CaHgO2 (P63/mmc); PBEsol; bulk modulus 75 GPa